Compound	Space group	Case	Theory	Result	experiment
rhombohedral Na3TeO3F3	R3, #146	at 3 GPa	mBJ	computed band gap Eg 5.37 eV	-
kawazulite (Bi2Te2Se)	-	+3.6% shear strain between [11-20] and [1-100]	GW (G0W0@r2SCAN)	computed smallest valence-to-conduction band gap at the same k-point 0.608 eV	Bi2Te2Se (R-3m): band gap = 0.3 eV (n-type)
CoGaSn	F-43m	-	GGA-PBEsol	atomic volume 16.7 Å^3/atom	-
orthorhombic ordered InP0.75As0.25	Amm2, #38	-	PBE0	computed smallest valence-to-conduction band gap at the same k-point 1.722 eV	-
trigonal Mo3TiC2Sn2	P3m1, #156	-	r²SCAN	mass density 8.396 g/cm^3; average distance from each atom to its closest neighbor 2.324 angstrom; lattice constant a 3.190 angstrom; lattice parameter c 13.40 angstrom; mean Mo-site bond distance (CN = 3) 2.136 angstrom	-
orthorhombic SrNi2SiGe	Fmm2, #42	-	BEEF-vdW	electronic density of states near the Fermi level (within about 0.4 eV) 0.642 states/eV per atom	-
tetragonal Zr2Ru3In	P4/mmm, #123	-	r²SCAN	atomic volume 17.0 Å^3/atom	-
Au2CdGeS3Se	Cm	-	r²SCAN	min. optical phonon freq. at Γ (imag. as negative) 17.07 cm⁻¹	-
rhombohedral BaZn	R-3m, #166	-	GGA-PBEsol	resistivity ρ at 300 K 41.4 μΩ cm	-
orthorhombic ScPb	Cmcm, #63	-	GGA-PBEsol	electronic density of states near the Fermi level (within about 0.2 eV) 0.637 states/eV per atom; avg. Fermi velocity vF 4.096 10⁵ m/s	-
Mg3SSe2	Immm	+2% biaxial strain in the (001) plane, other dimensions held	LDA	strain-induced change in total energy 7.900 meV per atom; average in-plane stress (σxx + σyy)/2 (tensile > 0) 3.163 GPa	-
SrHSI	P63mc	-	PET-OMat-S (machine-learned potential)	second-order elastic constant C44 11.01 GPa; Poisson's ratio (Voigt–Reuss–Hill average) 0.352; longitudinal wave velocity of the polycrystalline aggregate 2.852 km/s; shear sound speed (polycrystalline) 1.363 km/s; Debye temperature derived from elastic moduli 145.6 K	-
orthorhombic Cu2SnSiO6	Pmm2, #25	on the lattice of Cu2SnGeO6	LDA+U	maximum site-projected spin moment 0.661 Bohr magnetons	-
tetragonal Ag2RhCu	P4mm, #99	-	r²SCAN	formation energy per atom 0.14 eV per atom	-
ScGeSbTe4	R3m	-1.5% biaxial strain in the (0001) plane	rVV10	min. optical phonon freq. at Γ (imag. as negative) 32.81 cm⁻¹	-
orthorhombic In4BSb5	Imm2, #44	+1% biaxial strain in the (001) plane, other dimensions held	r2SCAN+D4+SOC	computed band gap Eg 0.00 eV	-